We ran r²SCAN+U on La₁₅Ni₉O₃₂ (space group P1, #1) and found that its maximum magnetic moment on an individual atom is 1.63 Bohr magnetons, its saturation magnetization is 0.08 T and its energetic preference for ferromagnetism over the lowest-lying alternative ordering is -25 meV per magnetic atom. When Sr₃BiCuTi₃O₁₂ (space group R3c, #161) is calculated with r²SCAN, the density is 6.03 g/cm^3, the E_hull (compound itself excluded from the hull) is 46 meV atom⁻¹ and the cohesive energy is 5.78 eV atom⁻¹.